Calculated properties

According to HSEsol+SOC, Sn4CGe3 in P-4m2 has a calculated E$_{gap}$ of 0.00 eV.

According to HSE, Pd3PtAg2S6 in P-3m1 has a calculated E$_{gap}$ of 1.37 eV.